Calculated properties

| Formula | Space group | Method | Result |
|---|---|---|---|
| CaBi | P63/mmc | DFT (r2SCAN) | lowest zone-center optical phonon frequency 63 1/cm; maximum phonon frequency ω$_{max}$ at the Gamma point (no NAC) 173 1/cm |
| Be$_2$NaK$_3$F$_8$ | No. 164 | r2SCAN+rVV10 | lowest zone-center optical phonon frequency 10 1/cm; wavenumber of the highest vibrational mode at the Brillouin zone center with TO–LO splitting 992 1/cm |
| sodium trifluoroberyllate | No. 19 | r2SCAN+rVV10 | lowest zone-center optical phonon frequency 47 1/cm; wavenumber of the highest vibrational mode at the Brillouin zone center with TO–LO splitting 1062 1/cm |
| BeNaBO$_3$ | No. 176 | r2SCAN+rVV10 | lowest zone-center optical phonon frequency 107 1/cm; wavenumber of the highest vibrational mode at the Brillouin zone center with TO–LO splitting 1450 1/cm |
| Zn(OH)Br | Pna21 | r2SCAN+rVV10 | lowest zone-center optical phonon frequency 44 1/cm; wavenumber of the highest vibrational mode at the Brillouin zone center with TO–LO splitting 3749 1/cm; average frequency ω$_{avg}$ of the polar lattice vibrations 132 1/cm |
| CdLaKAs$_2$ | No. 36 | r2SCAN+rVV10 | lowest zone-center optical phonon frequency 55 1/cm; wavenumber of the highest vibrational mode at the Brillouin zone center with TO–LO splitting 204 1/cm |
| Pd$_3$P$_2$Se$_6$S$_2$ | No. 164 | r2SCAN+rVV10 | lowest zone-center optical phonon frequency 61 1/cm; wavenumber of the highest vibrational mode at the Brillouin zone center with TO–LO splitting 729 1/cm; minimum eigenvalue of the static dielectric tensor 7.74 |
| KGe$_2$SiP$_3$ | No. 26 | r2SCAN+rVV10 | lowest zone-center optical phonon frequency 46 1/cm; wavenumber of the highest vibrational mode at the Brillouin zone center with TO–LO splitting 516 1/cm |